Q: What does DFT (PBEsol) give for La2CoAlO6 [P4/mmm]?
A: The density is 7.112 g/cm³, the mean distance to the nearest neighbour is 2.038 Å, the lattice constant a is 3.773 Å, the lattice constant c is 7.540 Å and the mean distance from the Co site to its 6 nearest neighbours is 1.886 Å.

Q: What does DFT (PBEsol) give for La2PdAuSi4 [Amm2]?
A: The density is 7.293 g/cm³, the mean distance to the nearest neighbour is 2.630 Å, the lattice constant a is 6.571 Å, the lattice constant b is 4.148 Å, the lattice constant c is 11.59 Å and the mean distance from the Au site to its 6 nearest neighbours is 2.592 Å.